First-principles data

Task: estimate the transition-state theory on optB88-vdW//r2SCAN+rVV10 (no better than guessing on published processes) result for the initial uptake of bis(ethylcyclopentadienyl)ruthenium after the inhibitor dichlorodimethylsilane (100 Pa; a layer with a one-molecule gap in each cell wherever it stays) on bare TiN(100) versus amorphous Si3N4 with 4.3 NH2 and 4.3 NH per nm² (precursor at 10 Pa) (remark: r2SCAN+rVV10 missed its lab check on sticking probabilities; first steps on ideal surfaces, not a film's selectivity; one patch of a glass that a learned potential made; the slab has a lower form; this approach missed its lab check on selectivity; uptake on TiN(100) may be too high).
Answer: decades of uptake selectivity, TiN(100) over Si3N4, at 150 °C 22.7